First-principles data

hydroxylated monoclinic ZrO2(001), with 7.5 bridging OH per nm², N atom (in C9H24N3Zr; bonded to 2 C and Zr, and to Zr of the surface) of the adsorbed product of the step O-H* + Zr(NEtMe)4 → O-Zr(NEtMe)3* + HNEtMe, coverage 0.93 per nm² by HSE06 ΔSCF on r²SCAN+rVV10 geometries (remark: not checked against measurements; the product may have lower forms) → ΔBE(N 1s) vs. N bonded to 2 C and Zr in Zr(NEtMe)4(g) 0.00 eV